compound	case	theory	remark	vertical PL energy, conduction band electron captured by the defect at q = +1 [eV]	vertical defect-to-conduction-band transition energy, initial charge 0 [eV]
baddeleyite-type hafnium oxide	(La_{Hf}–V_{O}) defect complex, on the O site with 3 Hf neighbours at a mean 2.08 Å, net spin 0 μB at charge +1 and 1 μB at charge 0	HISS	such values missed their lab check	0.64	3.32